First-principles data

compound & symmetry & system & theory & result \\
\hline
Ag3Ni2In & P-6m2, hexagonal & - & DFT-r2SCAN & volume 15.8 Å³ per atom \\
SiGe & Cc & -2% biaxial strain in the (010) plane & GFN1-xTB (tight binding) & energy relative to the unstrained cell 8.812 meV/atom; mean in-plane stress, positive in tension -3.041 GPa \\